Calculated properties

When CdRuY4 in F-43m is calculated with r2SCAN (remark: metallic, and in good metals electrons carry most of the heat), the B/G ratio is 2.36, the longitudinal wave velocity is 3.99 km s⁻¹, the shear-wave speed cs is 2.08 km s⁻¹, the mean sound speed is 2.33 km s⁻¹, the θD is 233 K and the lower limit of lattice thermal conductivity is 0.51 W/(m K).

When Al3Ga in Pmmm is calculated with r2SCAN (remark: metallic, and in good metals electrons carry most of the heat), the B/G ratio is 3.34, the longitudinal wave velocity is 5.49 km s⁻¹, the shear-wave speed cs is 2.54 km s⁻¹, the mean sound speed is 2.86 km s⁻¹, the θD is 336 K and the lower limit of lattice thermal conductivity is 0.92 W/(m K).

We ran r2SCAN on MnSc2Si2 in C2/m (remark: metallic, and in good metals electrons carry most of the heat) and found that its B/G ratio is 1.31, its longitudinal wave velocity is 7.23 km s⁻¹, its shear-wave speed cs is 4.44 km s⁻¹, its mean sound speed is 4.90 km s⁻¹, its θD is 566 K and its lower limit of lattice thermal conductivity is 1.3 W/(m K).

When BaAgS2O8 in C2/m is calculated with r2SCAN, the B/G ratio is 2.70, the longitudinal wave velocity is 4.05 km s⁻¹, the shear-wave speed cs is 2.02 km s⁻¹, the mean sound speed is 2.26 km s⁻¹, the θD is 272 K and the lower limit of lattice thermal conductivity is 0.74 W/(m K).